First-principles data

At the r2SCAN meta-GGA level, an excess boron atom in a-MoN (averaged over cells, excluding ZPE) (remark: not checked against measurements; the chain of hops may not join up in DFT; for H in metallic glasses such barriers are mostly above the measured ones; a learned potential made the glass) shows an activation energy of permeation (per atom, from α-rhombohedral B) of 1.98 eV and an Ea,diff of 2.72 eV.

At the RPBE on rescaled r2SCAN geometries level, an extra O atom in amorphous Ti42Si8N50 (in one cell, at the highest saddle of the easiest endless path, with nearby atoms Si 1.72, Ti 2.15, Ti 2.19, Ti 2.71 Å away, without zero-point energy) (remark: not checked against measurements; a saddle's energy may be too low, if the glass itself settled; for H in metallic glasses such barriers are mostly above the measured ones; a learned potential made the glass) shows an activation energy for permeation per atom relative to triplet O2 gas of -0.77 eV and an Ea,diff of 3.06 eV.

According to RPBE on rescaled r2SCAN geometries, an excess fluorine atom in a-MoN (in one cell, at the highest saddle of the easiest endless path, with nearby atoms Mo 2.07, Mo 2.13, N 2.26, N 2.30, N 2.35, Mo 2.40, Mo 2.56 Å away, without zero-point energy) (remark: not checked against measurements; for H in metallic glasses such barriers are mostly above the measured ones; a learned potential made the glass) has a permeation activation energy (per atom, referenced to gas-phase F2) of -0.09 eV.

According to PBEsol on rescaled r2SCAN geometries, an excess chlorine atom in a-MoN (averaged over cells, excluding ZPE) (remark: not checked against measurements; leaves out a cell with no converged saddle; for H in metallic glasses such barriers are mostly above the measured ones; a learned potential made the glass) has a permeation activation energy (per atom, referenced to gas-phase Cl2) of 2.79 eV.

At the PBEsol on rescaled r2SCAN geometries level, an excess oxygen atom in a-W4N (averaged over cells, excluding ZPE) (remark: not checked against measurements; for H in metallic glasses such barriers are mostly above the measured ones; a learned potential made the glass) shows an activation energy for permeation per atom relative to triplet O2 gas of -0.69 eV.

According to RPBE on rescaled r2SCAN geometries, an excess oxygen atom in a-WSi2 (averaged over cells, excluding ZPE) (remark: not checked against measurements; for H in metallic glasses such barriers are mostly above the measured ones; a learned potential made the glass) has an activation energy for permeation per atom relative to triplet O2 gas of -0.15 eV.

According to PBEsol on rescaled r2SCAN geometries, an excess oxygen atom in a-Ru72B28 (in one cell, at the highest saddle of the easiest endless path, with nearby atoms B 1.41, Ru 2.00, Ru 2.13, Ru 2.33, Ru 2.45 Å away, without zero-point energy) (remark: not checked against measurements; for H in metallic glasses such barriers are mostly above the measured ones; a learned potential made the glass) has an activation energy for permeation per atom relative to triplet O2 gas of 1.00 eV and an Ea,diff of 1.58 eV.

According to r2SCAN meta-GGA, an excess chlorine atom in a-Ta2N (in one cell, at the highest saddle of the easiest endless path, with nearby atoms Ta 2.34, Ta 2.38, Ta 2.46, Ta 2.48, Ta 2.57, N 2.68, Ta 2.77, Ta 2.89 Å away, without zero-point energy) (remark: not checked against measurements; for H in metallic glasses such barriers are mostly above the measured ones; a learned potential made the glass) has a permeation activation energy (per atom, referenced to gas-phase Cl2) of 3.09 eV.

According to RPBE on rescaled r2SCAN geometries, an excess nitrogen atom in a-Ta4N5 (in one simulation cell, at the highest saddle point of the most favorable long-range diffusion path, 1.87, 1.93 and 2.06 Å from neighboring Ta atoms, excluding zero-point energy) (remark: not checked against measurements; an unconverged hop may be higher; exchange with the host's own atoms wasn't searched, and may be easier; for H in metallic glasses such barriers are mostly above the measured ones; a learned potential made the glass) has a permeation activation energy (per atom, referenced to gas-phase N2) of 2.20 eV.

At the PBEsol on rescaled r2SCAN geometries level, an excess oxygen atom in a-Ta50Si20N30 (averaged over cells, excluding ZPE) (remark: not checked against measurements; for H in metallic glasses such barriers are mostly above the measured ones; a learned potential made the glass) shows an activation energy for permeation per atom relative to triplet O2 gas of -1.15 eV.

According to r2SCAN meta-GGA, an excess nitrogen atom in a-WSi2 (averaged over cells, excluding ZPE) (remark: not checked against measurements; for H in metallic glasses such barriers are mostly above the measured ones; a learned potential made the glass) has a permeation activation energy (per atom, referenced to gas-phase N2) of 1.34 eV and an Ea,diff of 2.23 eV.

According to r2SCAN meta-GGA, an extra N atom in amorphous TaN (in one cell, at the highest saddle of the easiest endless path, with nearby atoms Ta 1.93, Ta 1.97, Ta 1.98 Å away, without zero-point energy) (remark: not checked against measurements; exchange with the host's own atoms wasn't searched, and may be easier; for H in metallic glasses such barriers are mostly above the measured ones; a learned potential made the glass) has a permeation activation energy (per atom, referenced to gas-phase N2) of 1.22 eV and an Ea,diff of 3.28 eV.

According to RPBE on rescaled r2SCAN geometries, an excess nitrogen atom in a-TiSi (in one cell, at the highest saddle of the easiest endless path, with nearby atoms Si 1.77, Ti 2.00, Ti 2.04, Ti 2.16, Ti 2.34 Å away, without zero-point energy) (remark: not checked against measurements; for H in metallic glasses such barriers are mostly above the measured ones; a learned potential made the glass) has a permeation activation energy (per atom, referenced to gas-phase N2) of 0.51 eV and an Ea,diff of 2.17 eV.

At the r2SCAN meta-GGA level, an excess fluorine atom in a-TiN (averaged over cells, excluding ZPE) (remark: not checked against measurements; a cell of the glass isn't fully settled; for H in metallic glasses such barriers are mostly above the measured ones; a learned potential made the glass) shows a permeation activation energy (per atom, referenced to gas-phase F2) of -1.68 eV.

According to r2SCAN meta-GGA, an extra C atom in amorphous W2N (in one cell, at the highest saddle of the easiest endless path, with nearby atoms W 1.97, W 2.05, W 2.13, W 2.13, W 2.13 Å away, without zero-point energy) (remark: not checked against measurements; for H in metallic glasses such barriers are mostly above the measured ones; a learned potential made the glass) has an activation energy of permeation (per atom, from diamond) of 2.24 eV and an Ea,diff of 2.51 eV.

According to r2SCAN meta-GGA, an extra F atom in amorphous Ti37Al27C36 (in one cell, at the highest saddle of the easiest endless path, with nearby atoms Al 1.80, Al 1.81, Al 2.67 Å away, without zero-point energy) (remark: not checked against measurements; for H in metallic glasses such barriers are mostly above the measured ones; a learned potential made the glass) has a permeation activation energy (per atom, referenced to gas-phase F2) of -2.34 eV and an Ea,diff of 2.04 eV.

At the r2SCAN meta-GGA level, an excess boron atom in a-Ta2N (in one cell, at the highest saddle of the easiest endless path, with nearby atoms N 2.13, Ta 2.15, Ta 2.19, Ta 2.26, Ta 2.31, Ta 2.63 Å away, without zero-point energy) (remark: not checked against measurements; for H in metallic glasses such barriers are mostly above the measured ones; a learned potential made the glass) shows an activation energy of permeation (per atom, from α-rhombohedral B) of 1.91 eV and an Ea,diff of 3.52 eV.

According to RPBE on rescaled r2SCAN geometries, an excess oxygen atom in a-Ru37Ta37N26 (in one cell, at the highest saddle of the easiest endless path, with nearby atoms Ru 2.01, Ta 2.01, Ta 2.02 Å away, without zero-point energy) (remark: not checked against measurements; for H in metallic glasses such barriers are mostly above the measured ones; a learned potential made the glass) has an activation energy for permeation per atom relative to triplet O2 gas of -0.36 eV and an Ea,diff of 2.75 eV.

According to r2SCAN meta-GGA, an excess fluorine atom in a-Ta4N5 (in one cell, at the highest saddle of the easiest endless path, with nearby atoms Ta 2.00, Ta 2.15, N 2.16, N 2.21 Å away, without zero-point energy) (remark: not checked against measurements; for H in metallic glasses such barriers are mostly above the measured ones; a learned potential made the glass) has a permeation activation energy (per atom, referenced to gas-phase F2) of -1.29 eV and an Ea,diff of 3.08 eV.

At the PBEsol on rescaled r2SCAN geometries level, an excess oxygen atom in a-TaC (in one simulation cell, at the highest saddle point of the most favorable long-range diffusion path, 1.96, 1.99 and 2.05 Å from neighboring Ta atoms, excluding zero-point energy) (remark: not checked against measurements; for H in metallic glasses such barriers are mostly above the measured ones; a learned potential made the glass) shows an activation energy for permeation per atom relative to triplet O2 gas of -0.63 eV and an Ea,diff of 2.98 eV.

At the r2SCAN meta-GGA level, an excess oxygen atom in a-Ta36Si14N50 (in one cell, at the highest saddle of the easiest endless path, with nearby atoms Si 1.80, Si 1.86, Ta 2.11, Ta 2.17 Å away, without zero-point energy) (remark: not checked against measurements; for H in metallic glasses such barriers are mostly above the measured ones; a learned potential made the glass) shows an activation energy for permeation per atom relative to triplet O2 gas of -1.39 eV and an Ea,diff of 3.17 eV.

According to r2SCAN meta-GGA, an excess hydrogen atom in a-Ti35Si22N43 (in one cell, at the highest saddle of the easiest endless path, with nearby atoms Si 1.63, Si 1.82, N 2.33 Å away, without zero-point energy) (remark: not checked against measurements; for H in metallic glasses such barriers are mostly above the measured ones; a learned potential made the glass) has a permeation activation energy (per atom, referenced to gas-phase H2) of 1.21 eV and an Ea,diff of 1.52 eV.

According to RPBE on rescaled r2SCAN geometries, an excess oxygen atom in a-Ru70Ta30 (averaged over cells, excluding ZPE) (remark: not checked against measurements; for H in metallic glasses such barriers are mostly above the measured ones; a learned potential made the glass) has an activation energy for permeation per atom relative to triplet O2 gas of -0.33 eV.

At the PBEsol on rescaled r2SCAN geometries level, an excess chlorine atom in a-Ta4N5 (in one cell, at the highest saddle of the easiest endless path, with nearby atoms Ta 2.47, N 2.53, N 2.55, Ta 2.55, N 2.58, Ta 2.60, Ta 2.78, N 2.81, Ta 2.81, Ta 2.96 Å away, without zero-point energy) (remark: not checked against measurements; an unconverged hop may be higher; for H in metallic glasses such barriers are mostly above the measured ones; a learned potential made the glass) shows a permeation activation energy (per atom, referenced to gas-phase Cl2) of 2.58 eV.

According to RPBE on rescaled r2SCAN geometries, an excess oxygen atom in a-TiSi (averaged over cells, excluding ZPE) (remark: not checked against measurements; for H in metallic glasses such barriers are mostly above the measured ones; a learned potential made the glass) has an activation energy for permeation per atom relative to triplet O2 gas of -1.52 eV.